Simulation summary

Tl2Sn2S3 (C2/c), neutral Sn-on-Tl antisite, 28-atom cell by HSE → computed widest gap near the Fermi level 1.098 eV, computed gap between filled and empty levels 0.000 eV
CoNi3Ge4 (Pm), neutral Co vacancy, 32-atom cell by LDA → density of states within about 0.4 eV of the Fermi level 0.360 states/eV per atom
trigonal Cs2MoF6 (P-3m1) by r2SCAN+D3(BJ) → largest spin moment on one atom 1.270 μB
rhombohedral In2Ga2STe3 (R3m), (11-20) surface plane, film thickness 4.1 Å by GGA-PBEsol → ionization potential 5.16 eV
monoclinic TiMo2S6 (Cm), 2D sheet, 1L nanosheet by r2SCAN+D3(BJ) → mean distance to the nearest neighbour 2.396 Å, height between the outermost atoms 3.166 Å, lattice constant a 3.215 Å, lattice constant b 16.80 Å
tetragonal Mg5ZnO6 (P4/mmm), Ga_{Zn}, substituted fraction x = 1/4 by HSE → computed widest gap near the Fermi level 3.866 eV, computed gap between filled and empty levels 0.000 eV
orthorhombic HfRuCoAl (Imm2) by PET-OMat-S (machine-learned potential) → volume 14.5 Å³ per atom
PdNi5 (P-3m1), (10-10) surface, 6.6 Å film by r²SCAN → density of states within about 0.2 eV of the Fermi level 1.018 states/eV per atom, spin polarisation near the Fermi level -71.73 %, largest spin moment on one atom 0.978 μB
orthorhombic Sn2GeSiO8 (Imm2), (010) surface plane, film thickness 9.7 Å by HSEsol → computed band gap 2.73 eV
MgHg2ZnTe4 (R3m), (11-20) surface, 6.8 Å film by r²SCAN → electron affinity 3.75 eV
trigonal ordered Hf0.25Zr0.75Zn2 (P3m1), Va_{Zn}[0] (site 2 of 4), 36-site supercell by r²SCAN → density of states within about 0.4 eV of the Fermi level 0.902 states/eV per atom
hexagonal RhNiP (P-62m), (10-10) surface plane, film thickness 15.3 Å by optB88-vdW → density of states within about 0.2 eV of the Fermi level 0.573 states/eV per atom